Computed values

Within PBE, TiAl [R-3m] is found to have a length of lattice vector a of 2.881 Å, a lattice parameter c of 14.00 Å, a calculated density of 3.703 g/cc and an average nearest-neighbor distance ⟨dNN⟩ of 2.866 Å. Measurements on TiAl (P4/mmm) find a density of 3.8 g/cm³ (stoichiometric binary).